Calculated properties

rhombohedral AlGaInO$_6$Sc in R3, rhombohedral, Al$_{Sc}^{×}$, vs. pure elements, 40 atoms/cell by PBE (remark: doubtful: it includes the strain energy of another functional's geometry) -> formation enthalpy 1.38 eV
monoclinic AlNbO$_6$Pb$_2$ in Pm, monoclinic, H$_{i}^{×}$, vs. pure elements, 30 atoms/cell by PBEsol -> formation enthalpy 1.02 eV
SnSi3Ge4 in Amm2, neutral H interstitial, 32-atom cell, from the pure elements by PBE -> formation enthalpy 1.17 eV
defect chalcopyrite In$_2$Se$_4$Zn, In$_{Zn}^{×}$, vs. pure elements, 35 atoms/cell by LDA (remark: doubtful: it includes the strain energy of another functional's geometry) -> formation enthalpy 0.84 eV
rhombohedral Cu$_3$KO$_2$ in R-3m, rhombohedral, V$_{Cu}^{×}$, vs. pure elements, 24 atoms/cell by PBEsol -> formation enthalpy -0.28 eV
WS2 in P63/mmc, neutral S vacancy, 24-atom cell, W-rich by PET-OMAD-S+D3(BJ) (machine-learned potential) -> formation enthalpy 2.17 eV
tetragonal AlAs$_5$Ga$_4$ in I-4, tetragonal, Li$_{i}^{×}$, vs. pure elements, 30 atoms/cell by PET-OMAD-S (machine-learned potential) -> formation enthalpy -0.55 eV
orthorhombic SSeSn in Imma, orthorhombic, V$_{S}^{×}$, vs. pure elements, 24 atoms/cell by LAK (remark: doubtful: it includes the strain energy of another functional's geometry) -> formation enthalpy 1.74 eV
Sr2CaF6 in P-3m1, neutral Ca vacancy, 36-atom cell, from the pure elements by PET-OMat-S (machine-learned potential) -> formation enthalpy 12.97 eV
monoclinic CuP$_2$ in P2$_1$/c, monoclinic, V$_{P}^{×}$ (5-fold site), 24-atom supercell, P-rich conditions by PBEsol (remark: doubtful: it includes the strain energy of another functional's geometry) -> formation enthalpy 2.41 eV
rhombohedral GeS in R3m, rhombohedral, V$_{Ge}^{×}$, 32-atom supercell, Ge-rich conditions by PBEsol (remark: doubtful) -> formation enthalpy 0.56 eV
Ge5Si3 in P3m1, neutral Ge vacancy (site 3 of 5), 32-atom cell, Si-rich by MACE-MPA-0 (machine-learned potential) -> formation enthalpy 1.98 eV